Simulation summary

Q: What does SevenNet-l3i5 (machine-learned potential) give for the (110) surface of RuCoAl2 (P4/mmm) (8.2 Å film)?
A: The surface energy σ is 2.04 J m-2.

Q: What does LDA give for monoclinic Co2AsSb (010) (Cm, no. 8) (16.4 Å thick film)?
A: The average DOS within approximately ±0.2 eV of the Fermi level is 0.756 states/eV per atom.

Q: What does optB88-vdW give for cubic indium nitride (F-43m, no. 216)?
A: The G_Hill is 46.14 GPa, the Young's modulus (Voigt–Reuss–Hill average) is 121.5 GPa, the single-crystal elastic constant C11 is 143.4 GPa, the single-crystal elastic constant C12 is 93.49 GPa, the single-crystal elastic constant C44 is 69.57 GPa and the Hill-averaged Poisson ratio is 0.316.

Task: estimate the HSE06 result for trigonal Sr2MnSnO6 (P-3m1, no. 164).
Answer: net magnetic moment μ 0.30 Bohr magnetons per atom

Q: What does PBE give for TiCr2Mo3N6 (P-31m)?
A: The cell volume per atom is 9.4 Å³ per atom.

Task: estimate the r2SCAN result for tetragonal barium tungstate (110) (I41/amd, no. 141) (11.3 Å thick film).
Answer: ionisation energy 7.35 eV

Task: estimate the PBEsol result for the neutral N_i defect in willemite-II silicon nitride (supercell size: 56 atoms, chemical potential limit: N-rich).
Answer: formation energy 4.50 eV

Q: What does revPBE give for rock-salt MgSe (Fm-3m)?
A: The E_f is -1.19 eV atom⁻¹.
Experiment gives it a formation enthalpy of -272 kJ/mol (NaCl type (B1), 298 K).